Computed values

BaBi2Ga2O7 [C2] was studied in r²SCAN, where its largest thickness-shear coupling k² equals 4.3 %, its maximum clamped-film piezoelectric constant e31,f equals 0.58 C m⁻² and its maximum energy harvesting figure of merit equals 3.6 GPa.
W2MoSe2S4 [P3m1, #156] was studied in r2SCAN+rVV10, where its enthalpy of formation equals -0.8 eV/atom.